| compound | space group | method | result |
|---|---|---|---|
| La2YScSe6 | P21/c, no. 14 | r²SCAN+rVV10 | pressure coefficient of the band gap dE_g/dP -17.8 meV/GPa; calculated ∂Eg/∂(ln V) 1.11 eV; calculated rate of change of the minimum vertical gap with the natural logarithm of volume 1.11 eV; bulk modulus B 62.0 GPa |
| TiIrCuGa | F-43m | r2SCAN | per-atom electron population of the occupied Ti(3d) states 2.9; DOS-weighted average of E − EF over occupied Ti 3d states -2.45 eV; per-atom electron population of the occupied Ir(5d) states 8.1; DOS-weighted average of E − EF over occupied Ir 5d states -3.25 eV; per-atom electron population of the occupied Cu(3d) states 9.7; DOS-weighted average of E − EF over occupied Cu 3d states -3.46 eV |
| MgMnB4 | Cmmm | r2SCAN | ΔHf -0.29 eV atom⁻¹ |
| TiNiPt6 | P4/mmm, no. 123 | r2SCAN | Ti 3d PDOS at EF (states/eV/Ti atom) 0.60; Ni 3d PDOS at EF (states/eV/Ni atom) 1.28; Pt 5d PDOS at EF (states/eV/Pt atom) 0.84 |
| La4Bi2AsSe | P2/m | r²SCAN+rVV10 | mean Bader atomic volume of lanthanum 24.2 Å3; mean Bader atomic volume of bismuth 44.8 Å3; mean Bader atomic volume of arsenic 37.2 Å3; mean Bader atomic volume of selenium 35.4 Å3 |
| WFe3Si2 | P4/mmm, no. 123 | r2SCAN | C11 416 GPa; C12 76.9 GPa; C13 159 GPa; C33 424 GPa; C44 168 GPa; C66 130 GPa |
| Ag2VF6 | P21/c | HSE06 | calculated lowest direct bandgap 3.17 eV |
| MgIn5Sn2 | Pbam | r2SCAN | ΔHf 0.03 eV atom⁻¹ |